Compound & Symmetry & System & Functional & Remark & Result & experimental value \\
\hline
TiWSi$_4$ & F222 & - & DFT-PBEsol & - & lattice constant a 4.649 Å; lattice constant b 8.195 Å; lattice constant c 8.528 Å; density 7.033 g/cm³; mean distance to the nearest neighbour 2.503 Å; shortest distance between two atoms 2.481 Å & - \\
Ga$_2$Cu & Fm$\bar{3}$m & (110) surface plane, 6.1-Å-thick slab & DFT-PBEsol & - & mean distance to the nearest neighbour 2.504 Å; distance between the film's outermost nuclei 4.153 Å; shortest distance between two atoms 2.499 Å & - \\
Cs2Pb2I3ClBr2 & Fmmm & - & SevenNet-0 (machine-learned potential) & doubtful: the cell and its end members may not have kept one structure & energy of mixing from CsPbCl2Br and CsPbI2Br in the P4/mmm structure 3.92 meV/atom & - \\
ZrMoN$_2$ & P$\bar{6}$m2 & neutral Zr-site vacancy, vs. pure elements, 36 atoms/cell & PW91 & doubtful: it includes the strain energy of another functional's geometry & formation energy 0.9 eV & - \\
MgCdZnTe$_3$ & P6$_3$mc & (10$\bar{1}$0) surface plane, 7.7-Å-thick slab & DFT (LDA) & - & electron affinity 3.9 eV & - \\
molybdenum (Mo) & Im$\bar{3}$m & (001) surface plane, 7.9-Å-thick slab & DFT-PBE & - & work function 3.9 eV & work function = 4.53 eV (bcc, single crystal, (001) face) \\
SnPb3Se4 & Pm-3m & - & DFT (LDA) & - & volume 27 Å³/atom & - \\
chromium antimony trisulfide (CrSbS$_3$) & P3m1 & sheet, number of layers: 2 & rev-vdW-DF2 & - & density of states within about 0.2 eV of the Fermi level 0.450 states/eV per atom; spin polarisation near the Fermi level 92.64 %; largest spin moment on one atom 2.891 μB & - \\